With DD-PBE0 on HSE06 geometries, we obtain for a gold substitutional on silicon in 4H-SiC (4H polytype, charge -1, spin 1, on the hexagonal site of Si, about Cs symmetry, nucleus: Si with 4 C at 1.83 to 1.89 Å, 3.16 Å from the atom with the most spin, mean of 2 alike) (remark: the ground state is unsure) an atomic spin population (Voronoi partitioning) of 0.004 electrons.

Calculations on Ta on Hf's site in HfO2 (Pca21) (charge 0, spin 1/2, about C1 symmetry, nucleus: Hf with 7 O at 2.04 to 2.26 Å, 3.38 Å from the atom with the most spin) with PBEsol on HSE06 geometries (remark: the electron may be partly the host's own) yield an atomic spin population (Voronoi partitioning) of 0.014 electrons.